First-principles data

underdense amorphous InGaZnO4 of density 5.24 g/cm³, Ga atom (bonded to 4 O; 4.00 Å from the defect) at an O vacancy (charge 0; the missing O was bonded to 2 Ga and 2 Zn; nearest metals Ga at 1.5 Å, Ga at 1.6 Å, Zn at 2.5 Å, Zn at 3.3 Å and Zn at 3.6 Å) by LAK on r2SCAN geometries (remark: such values missed their lab check; a learned potential made the glass) → C_Q(⁷¹Ga) 21.9 MHz